First-principles data

| Compound | Symmetry | Method | Remark | E_form [eV/atom] |
|---|---|---|---|---|
| Mg2Al2Te5 | P-3m1 | optB88-vdW | doubtful: it includes the strain energy of another functional's geometry | -0.68 |
| MoNbAs3 | #12 | GAM | doubtful: it includes the strain energy of another functional's geometry | 0.05 |